{"compound": "cubic Ga4Mn", "space_group": "No. 229", "method": "r2SCAN+rVV10", "magnetic moment [μB/atom]": 0.0}
{"compound": "EuMnSbF", "space_group": "Pmmn", "system": "at 4.5 GPa", "method": "SOGGA11-X", "magnetic moment [μB/atom]": 0.0}
{"compound": "Cu2CoCrO4", "space_group": "C2/m", "method": "r2SCAN meta-GGA", "magnetic moment [μB/atom]": 0.0}
{"compound": "FePdPt2", "space_group": "P4/mmm", "system": "+1.5% uniaxial strain along [110]", "method": "LAK", "magnetic moment [μB/atom]": 1.2}
{"compound": "trigonal Ga2Ni3Mn", "space_group": "No. 164", "system": "+1.5% biaxial (0001) strain at constant perpendicular cell length", "method": "r2SCAN meta-GGA", "magnetic moment [μB/atom]": 0.8}
{"compound": "tetragonal Cu4Ti3", "space_group": "No. 139", "method": "AM05", "magnetic moment [μB/atom]": 0.0}
{"compound": "tetragonal Ga2Fe6C", "space_group": "No. 123", "method": "r2SCAN meta-GGA", "magnetic moment [μB/atom]": 1.5}
{"compound": "MnPtNi2N", "space_group": "P4/mmm", "method": "HSE06 hybrid DFT", "magnetic moment [μB/atom]": 0.4}
{"compound": "tetragonal Co3Ni2Cu", "space_group": "No. 123", "system": "constrained to the PtNi2Co3 lattice", "method": "r2SCAN meta-GGA", "magnetic moment [μB/atom]": 1.2}
{"compound": "rhombohedral CrTi2N", "space_group": "No. 166", "system": "constrained to the Zr2CrN lattice", "method": "r2SCAN meta-GGA", "magnetic moment [μB/atom]": 1.1}
{"compound": "VWS3Se", "space_group": "P3m1", "system": "on the lattice of TaWS3Se", "method": "HSE06+D3(BJ)", "magnetic moment [μB/atom]": 0.2}
{"compound": "rhombohedral BiAlCu2O6", "space_group": "No. 146", "method": "GGA-PBEsol", "magnetic moment [μB/atom]": 0.2}
{"compound": "cubic Ru2MnAs", "space_group": "No. 225", "method": "GGA-PBEsol", "magnetic moment [μB/atom]": 1.0}
{"compound": "trigonal CrSeTe", "space_group": "No. 156", "method": "r2SCAN+rVV10", "magnetic moment [μB/atom]": 0.8}
{"compound": "vanadium(IV) oxide(R)", "method": "mBEEF", "magnetic moment [μB/atom]": 0.3}
{"compound": "TiCrNiAl", "space_group": "F-43m", "system": "-2.4% uniaxial strain along [001]", "method": "HSE06 hybrid DFT", "magnetic moment [μB/atom]": 1.2}
{"compound": "tetragonal In2NiSc3", "space_group": "No. 123", "method": "HSE06 hybrid DFT", "magnetic moment [μB/atom]": 0.1}
{"compound": "Mn3Cu", "space_group": "Pm-3m", "system": "on the lattice of Mn3Pt", "method": "optB86b-vdW", "magnetic moment [μB/atom]": 0.0}
{"compound": "D019 Mn3Ge", "method": "r2SCAN+rVV10", "magnetic moment [μB/atom]": 2.6, "measured": "Mn3Ge (D0_22, I4/mmm): saturation moment per atom = 0.23 μB (298 K, composition Mn3.4Ge)"}
{"compound": "orthorhombic PdNi2O4", "space_group": "No. 65", "method": "r2SCAN meta-GGA", "magnetic moment [μB/atom]": 0.0}
{"compound": "orthorhombic Sn2Cu2NiCo3", "space_group": "No. 69", "method": "r2SCAN meta-GGA", "remark": "doubtful: it relaxed to a cell whose proportions differ from the given one's by over 8%", "magnetic moment [μB/atom]": 0.6}
{"compound": "monoclinic Mn3MgSTe3", "space_group": "No. 5", "method": "PBEsol+SOC", "magnetic moment [μB/atom]": 0.0}
{"compound": "Ti2CuAl3", "space_group": "R-3m", "system": "+1.5% biaxial strain in the (11-20) plane", "method": "DFT-LDA", "magnetic moment [μB/atom]": 0.0}
{"compound": "rhombohedral BiOsBa2O6", "space_group": "No. 148", "method": "HSE06 hybrid DFT", "remark": "not the ground state", "magnetic moment [μB/atom]": 0.3}
{"compound": "monoclinic Mo3Co", "space_group": "No. 12", "method": "GGA-PBEsol", "magnetic moment [μB/atom]": 0.3}
{"compound": "trigonal MnTiBa2Se6", "space_group": "No. 164", "system": "+2.25% biaxial (0001) strain at constant perpendicular cell length", "method": "HSE06 hybrid DFT", "remark": "not the ground state", "magnetic moment [μB/atom]": 0.3}
{"compound": "rhombohedral ZrNiF6", "space_group": "No. 166", "system": "constrained to the PdZrF6 lattice", "method": "DFT-LDA", "magnetic moment [μB/atom]": 0.2}
{"compound": "trigonal SnVS3Se", "space_group": "No. 156", "method": "r2SCAN+D3(BJ)", "magnetic moment [μB/atom]": 0.2}
{"compound": "tetragonal Ga5AlCo4Ir2", "space_group": "No. 139", "method": "optPBE-vdW", "magnetic moment [μB/atom]": 0.1}
{"compound": "tetragonal Al3Fe4", "space_group": "No. 139", "method": "r2SCAN+SOC", "magnetic moment [μB/atom]": 1.3}
{"compound": "tetragonal PtPd2Mn", "space_group": "No. 123", "method": "r2SCAN+SOC", "magnetic moment [μB/atom]": 1.2}
{"compound": "Y3CoNi2", "space_group": "P4/mmm", "method": "BEEF-vdW", "magnetic moment [μB/atom]": 0.1}